triclinic Ba4InPu3O12 in P-1, No. 2 / r2SCAN+U / other spins edge below the valence band top: 0.06 eV / other spins edge above the conduction band bottom: 0.43 eV
monoclinic BaZnCoF6 in C2/c, No. 15 / r2SCAN+U / other spins edge below the valence band top: 0.86 eV / other spins edge above the conduction band bottom: 0.14 eV